First-principles data

[DFT (r2SCAN)] RuSeF [P3m1] (remark: doubtful: it includes the strain energy of another functional's geometry): formation energy = -0.86 eV/atom
[PET-MAD-S 1.6 (machine-learned potential)] Li₂SnGeS₄ [I-42m] (remark: without LO-TO splitting): maximum zone-center phonon frequency (no LO-TO splitting) = 393 cm^-1
[hybrid DFT (HSE06)] CaCuMgSi₂ [I-4m2]: K0 = 70 GPa
[HISS] KRb₂TlCl₆ [R-3]: average volume per atom = 32.9 Å^3/atom
[DFT (r2SCAN)] PbCd₂Te₃ [Cc]: K0 = 25 GPa
[MACE-MPA-0 (machine-learned potential)] VFeF₆ [R-3]: K0 = 27 GPa
[hybrid DFT (HSE06)] La₂PtSn₃ [Imm2]: calculated energy gap = 0.00 eV
[hybrid DFT (HSE06)] KTiF₅ [Immm]: calculated energy gap = 6.36 eV
[PET-OMAD-S+D3(BJ) (machine-learned potential)] Mg₂Ga₂S₅ [P-3m1] (remark: without LO-TO splitting): maximum zone-center phonon frequency (no LO-TO splitting) = 462 cm^-1
[HSE06+D3] H2AlBr5 [P1]: calculated energy gap = 5.61 eV
[TASK] TiSn₃SSe₇ [P3m1]: average electron effective mass = 0.89 m_0
[DFT-PBEsol] Y₅In [P4/mmm]: elastic stiffness c33 = 64.11 GPa, elastic stiffness c44 = 42.18 GPa, isotropic Poisson ratio (VRH) = 0.262, aggregate compressional wave velocity VP = 3.946 km s⁻¹, shear sound speed (polycrystalline) = 2.241 km s⁻¹, θD^el = 240.6 K
[DFT (r2SCAN)] CuAu₂Zn [P4/mmm]: formation energy = -0.15 eV/atom
[DFT-PBEsol] Al₅B₂P₂As₅ [R3m]: formation energy = -0.18 eV/atom
[DFT-PBEsol] Rb4H4TeS3 [Cm]: crystallographic density Dx = 3.199 g/cm^3, mean distance to the closest neighbouring atom = 2.008 Å, a-axis length = 14.09 Å, unit-cell parameter b = 5.318 Å, c-axis lattice parameter = 9.746 Å, ∠(a, c) of the conventional cell = 125.9 degrees
[hybrid DFT (HSE06)] Sr₂ZrMnO₆ [Fm-3m] (remark: not the ground state): largest atomic spin magnetic moment = 2.707 μ_B